Calculated properties

Within r²SCAN, Rb4TlF5 (I4) is found to have a formation energy of -2.7 eV per atom.

Ca3Zn9Ge2 (Immm) was studied in r²SCAN, where its width of hyperbolic range equals 0.00 eV and its mean interband ε2 from 800 to 2500 nm equals 48.

Ca2PtCu3Ge4 (P-4m2) was studied in r²SCAN, where its states at the Fermi level equals 0.41 per eV per atom.

Within r²SCAN, Sr2PdZnN (P21/m) is found to have a states at the Fermi level of 0.42 per eV per atom.

Within r²SCAN, La2FeGa6 (Fm-3m) is found to have a shear modulus of 41.5 GPa, a Young's modulus of 105 GPa, a Poisson ratio of 0.27, a density of 6.92 g/cm³, a hydrostatic bulk modulus of 76.0 GPa and a universal anisotropy index of 0.40.

Within r²SCAN, Y4AuSe3 (Cmmm) is found to have a shear modulus of 36.8 GPa, a Young's modulus of 94.6 GPa, a Poisson ratio of 0.29, a density of 6.64 g/cm³, a hydrostatic bulk modulus of 73.3 GPa and a universal anisotropy index of 1.3.

Within HSE06, C16H10BrNO3 (P-1) is found to have a computed band gap of 2.7 eV.

Mg2RhIn3 (Pmma) was studied in r²SCAN, where its volume equals 21 Å³ per atom.